{"compound": "Hf2Mn3Ni", "space_group": "R-3m", "method": "r2SCAN+SOC", "Hf orbital moment for magnetization along the c axis [Bohr magnetons]": -0.053, "Mn orbital moment for magnetization along the c axis [Bohr magnetons]": -0.003, "hafnium orbital moment m_orb for S ∥ a [Bohr magnetons]": -0.067, "manganese orbital moment m_orb for S ∥ a [Bohr magnetons]": 0.001}
{"compound": "Hf2CoPdCu2Al2", "space_group": "P-4m2", "method": "r2SCAN+SOC", "Hf orbital moment for magnetization along the c axis [Bohr magnetons]": 0.006, "hafnium orbital moment m_orb for S ∥ a [Bohr magnetons]": 0.004}
{"compound": "Ni2MnGa", "space_group": "I4/mmm", "method": "r2SCAN+SOC", "Mn orbital moment for magnetization along the c axis [Bohr magnetons]": 0.018, "manganese orbital moment m_orb for S ∥ a [Bohr magnetons]": 0.016}
{"compound": "MoFeCoNi", "space_group": "I-4m2", "method": "r2SCAN+SOC", "Mo orbital moment for magnetization along the c axis [Bohr magnetons]": 0.019, "molybdenum orbital moment m_orb for S ∥ a [Bohr magnetons]": 0.007, "iron orbital moment m_orb for S ∥ a [Bohr magnetons]": 0.044}
{"compound": "MgFeGe", "space_group": "P4/nmm", "method": "r2SCAN+SOC", "Fe orbital moment for magnetization along the c axis [Bohr magnetons]": 0.062, "iron orbital moment m_orb for S ∥ a [Bohr magnetons]": 0.064}
{"compound": "RbFeSeS", "space_group": "C2/m", "method": "r2SCAN+SOC", "orbital moment of Fe with magnetisation in the [1 0 0.73] direction [Bohr magnetons]": 0.066, "Fe orbital moment for magnetization along the b axis [Bohr magnetons]": 0.053}
{"compound": "Mn2CoAu", "space_group": "P4/mmm", "method": "r2SCAN+SOC", "Mn orbital moment for magnetization along the c axis [Bohr magnetons]": 0.006, "Co orbital moment for magnetization along the c axis [Bohr magnetons]": 0.051, "manganese orbital moment m_orb for S ∥ a [Bohr magnetons]": 0.003}
{"compound": "MnRuPdGa", "space_group": "F-43m", "method": "r2SCAN+SOC", "m_orb(Ga) for M ∥ [110] [Bohr magnetons]": -0.001}
{"compound": "SrFe6Ge6", "space_group": "P6/mmm", "method": "r2SCAN+SOC", "Fe orbital moment for magnetization along the c axis [Bohr magnetons]": 0.062, "iron orbital moment m_orb for S ∥ a [Bohr magnetons]": 0.062}
{"compound": "FrMnAlF6", "space_group": "Imma", "method": "r2SCAN+SOC", "manganese orbital moment m_orb for S ∥ a [Bohr magnetons]": 0.002, "Mn orbital moment for magnetization along the c axis [Bohr magnetons]": 0.002}
{"compound": "LiGaV4O8", "space_group": "I-4", "method": "r2SCAN+SOC", "orbital moment of V with magnetisation in the [−0.63 1 0] direction [Bohr magnetons]": -0.023}
{"compound": "ZrMnPt2", "space_group": "I4/mmm", "method": "r2SCAN+SOC", "Zr orbital moment for magnetization along the c axis [Bohr magnetons]": -0.027, "Mn orbital moment for magnetization along the c axis [Bohr magnetons]": 0.017, "zirconium orbital moment m_orb for S ∥ a [Bohr magnetons]": 0.002, "manganese orbital moment m_orb for S ∥ a [Bohr magnetons]": 0.008}